Simulation summary

otherwise H-covered diamond(111), reaction PH3(g) → PH2* + H* (dissociative adsorption) at two neighbouring top atoms (bare C and bare C), 0.88 nm² cell; r2SCAN+rVV10 (remark: its electronic state is in doubt); d(P–C) at the TS (bond formed): 3.92 Å; d(H–C) at the TS (bond formed): 1.84 Å; TS bond length of the P–H bond that is cleaved: 1.49 Å; lower bound on the magnitude of the imaginary frequency at the transition state: 55 cm⁻¹